Computed values

HISS predicts that CuS2C2O6F6 (P-1) has a largest spin moment on one atom of 0.851 μB.
r2SCAN meta-GGA gives MnAuO3 (P-1) (remark: not the ground state) a largest spin moment on one atom of 3.387 μB.
r2SCAN meta-GGA predicts that NiNbO₄ (I4₁md, tetragonal) has a largest spin moment on one atom of 0.967 μB.
HSE06 hybrid DFT predicts that MnGa₂O₄ (C2/m, monoclinic) (remark: not the ground state) has a largest spin moment on one atom of 4.434 μB. When MnGa2O4 (cubic, Fd-3m) is measured, the ordered moment is 3.6 μB (for Mn, 4.2 K).